According to GFN1-xTB (tight binding), HgPb$_3$Se$_4$ [R-3m, no. 166] has a cell volume per atom of 25 Å^3/atom. At the GGA-PBE level, ordered In$_{0.5}$Ga$_{0.5}$As$_{0.5}$Sb$_{0.5}$ [R3m, no. 160] (+0.5% biaxial strain in the (0001) plane) shows a strain along the (0001) plane normal of -0.238 %.